{"formula": "Ir1 Ti1", "sg": "Pm-3m", "xc": "RPA@r2SCAN", "structural energy difference relative to the Cmmm form [meV/atom]": 103.4}
{"formula": "Al1 V1", "sg": "Cmcm", "xc": "PET-MAD-S 1.6 (machine-learned potential)", "structural energy difference relative to the Cmmm form [meV/atom]": 80.92}